Simulation summary

Crystal & Symmetry & System & Method & E$_{vac}$ − E$_{VBM}$ [eV] & observed \\
\hline
TiO$_2$ & No. 62 & (010) face, film thickness 9.4 Å & LAK & 7.7 & TiO2 (phase not stated): ionisation energy = 7.3 eV \\